{"compound": "CuAu-ordered Ga0.5Al0.5As", "space_group": "P-4m2", "system": "wavelength: 248", "method": "HSE06 with independent particles, at long wavelengths", "long-wave refractive index by independent particles on HSE06's bands": 2.97, "long-wave birefringence by independent particles on HSE06's bands": 0.002}
{"compound": "monoclinic As2BaGa2", "space_group": "P2_1/c", "system": "wavelength: 589", "method": "HSE06 with independent particles, at long wavelengths", "long-wave refractive index by independent particles on HSE06's bands": 3.305, "long-wave birefringence by independent particles on HSE06's bands": 0.202}
{"compound": "orthorhombic GeSe4Sr2", "space_group": "Ama2", "system": "wavelength: 589", "method": "HSE06 with independent particles, at long wavelengths", "long-wave refractive index by independent particles on HSE06's bands": 2.32, "long-wave birefringence by independent particles on HSE06's bands": 0.063}
{"compound": "rhombohedral tin sesquioxide", "space_group": "R-3", "system": "wavelength: 589", "method": "HSE06 with independent particles, at long wavelengths", "long-wave refractive index by independent particles on HSE06's bands": 1.90, "long-wave birefringence by independent particles on HSE06's bands": 0.051}
{"compound": "YAlN2", "space_group": "Pna21", "system": "wavelength: 589", "method": "HSE06 with independent particles, at long wavelengths", "long-wave refractive index by independent particles on HSE06's bands": 2.20, "long-wave birefringence by independent particles on HSE06's bands": 0.044}
{"compound": "Cu2MgIn2S5", "space_group": "C2", "system": "wavelength: 248", "method": "HSE06 with independent particles, at long wavelengths", "long-wave refractive index by independent particles on HSE06's bands": 2.37, "long-wave birefringence by independent particles on HSE06's bands": 0.018}
{"compound": "tetragonal OTeZr", "space_group": "P4/nmm", "system": "wavelength: 589", "method": "HSE06 with independent particles, at long wavelengths", "long-wave refractive index by independent particles on HSE06's bands": 3.08, "long-wave birefringence by independent particles on HSE06's bands": 0.491}